DFT results

At the rev-vdW-DF2 level, the band of the Si-O stretch of OH bonded to Si (mixed with the motion of the slab's own bonds; the lower in wavenumber of 2 such; 4 modes per cell) at the reacting site before the step O-H* + SiMe3(OEt) → O-SiMe2(OEt)* + CH4 on amorphous SiO₂ with 4.1 OH/nm² (1.5 nm² supercell) (remark: not checked against measurements; one small patch, and a learned potential made the glass) shows an IR intensity per cell from the dynamic dipole normal to the surface of 250 km/mol. According to DFT-PBEsol, the band of the scissor of CH2 bonded to C and N (mixed with the antisymmetric deformation of CH3 bonded to N; antisymmetric deformation of CH3 bonded to C; one mode per cell) at the reacting site after the step N-Hf(NH2)(NEtMe)2* + NH3 → N-Hf(NH2)2(NEtMe)* + HNEtMe (earlier: Hf(NEtMe)4 binds at N-H and loses NEtMe as HNEtMe, then NH3 replaces the grafted group's NEtMe with NH2, releasing HNEtMe) on β-Si₃N₄(0001) surface terminated with 6.0 NH₂ and 6.0 NH per nm² (1.5 nm² supercell) (remark: not checked against measurements; the product may have lower forms; rough, from few k-points) has an IR band intensity per simulation cell (sum over both field directions parallel to the surface) of 9.1 km/mol. At the rev-vdW-DF2 level, the band of the bend of SiH bonded to three Si (2 modes per cell) at the reacting site before the step H* + H* → H2(g) (at neighbouring atoms of two dimers in one row (Si-H and Sn-H)) on H-covered Si(001)-2×1 (2.4 nm² cell) (remark: not checked against measurements) shows an IR intensity per cell from the dynamic dipole normal to the surface of 0.2 km/mol. At the DFT-PBEsol level, the band of the symmetric Si-O stretch of O bonded to Ga and Si (mixed with the bend of OH bonded to Ga and In; Ga-O stretch of O bonded to Ga and Si; one mode per cell) at the reacting site after the step O-H* + O-SiH3* → (O)2SiH2* + H2 (earlier: SiH3(NiPr2) binds at O-H and loses NiPr2 as HNiPr2) on amorphous InGaZnO₄ with 6.9 OH/nm² (1.2 nm² supercell) (remark: not checked against measurements; one small patch, and a learned potential made the glass; the product may have lower forms) shows an IR intensity per cell from the dynamic dipole normal to the surface of 44 km/mol.